DFT results

MgYPt2 in P4/mmm / HSE06 / elastic stiffness constant C$_{13}$: 85.90 GPa / elastic stiffness constant C$_{33}$: 205.3 GPa / elastic stiffness constant C$_{44}$: 42.50 GPa / ν$_{H}$: 0.334 / polycrystalline longitudinal sound velocity: 4.011 km/s / shear sound speed (polycrystalline): 2.004 km/s
Se1 Te4 Zn5 in R3m / GGA-PBEsol / elastic stiffness constant C$_{13}$: 30.50 GPa / elastic stiffness constant C$_{33}$: 97.10 GPa / elastic stiffness constant C$_{44}$: 21.65 GPa / ν$_{H}$: 0.296 / polycrystalline longitudinal sound velocity: 3.877 km/s / shear sound speed (polycrystalline): 2.085 km/s